| compound | space group | theory | result |
|---|---|---|---|
| hafnium nickel arsenide (Hf3Ni3As4) | I-43d | r2SCAN | mean phonon frequency (Hf) 107 cm-1; mean phonon frequency (Ni) 220 cm-1; mean phonon frequency (As) 187 cm-1 |
| zinc cobalt palladium oxide (ZnCoPdO4) | Imma | r2SCAN+U | mean phonon frequency (Zn) 176 cm-1; mean phonon frequency (Co) 221 cm-1; mean phonon frequency (Pd) 266 cm-1; mean phonon frequency (O) 459 cm-1 |